Computed values

1. c-Si, Si(i)-In(Si) complex, charge 0, spin 1/2, about Cs symmetry, nucleus: Si with 4 Si at 2.36 to 2.37 Å, 4.35 Å from the atom with the most spin, mean of 2 alike: HSE06 (remark: probably depends on the cell's size; the isotropic part lacks core polarization) Si-29 contact hyperfine constant -59.2 MHz, silicon-29 dipolar hyperfine coupling constant (A∥ − A_iso)/2 -1.02 MHz